First-principles data

r2SCAN with semicore states predicts that an In atom (bonded to 6 O at 2.04 to 2.48 Å) in amorphous 5:1:3 indium-gallium-zinc oxide (defect-free quenched configuration #4) (remark: such values missed their lab check, which had only other elements; a learned potential made the glass; the sign means little, as η is near 1) has an indium-115 quadrupolar coupling C_Q of -355 MHz.